Calculations on SiHF/C54-TiSi2(111) (Si-terminated) with rev-vdW-DF2 yield a shortest bond from adsorbate Si to surface Si of 2.51 Å, a shortest bond from adsorbate Si to surface Ti of 2.53 Å, a F-Si bond length within the adsorbate of 1.62 Å and a Si-H bond length within the adsorbate of 1.50 Å. Calculations on SiClCH3 on Si-terminated tetragonal MoSi2(112) with rev-vdW-DF2 yield a shortest bond from adsorbate Si to surface Si of 2.28 Å, a shortest bond from adsorbate Si to surface Mo of 2.58 Å, a C-H bond length within the adsorbate of 1.10 Å, a C-Si bond length within the adsorbate of 1.88 Å and a Si-Cl bond length within the adsorbate of 2.12 Å.